First-principles data

| Formula | Space group | Method | Conduction-band effective mass [m0] |
|---|---|---|---|
| ZrSn2GeO8 | Pmm2 | mBJ | 0.35 |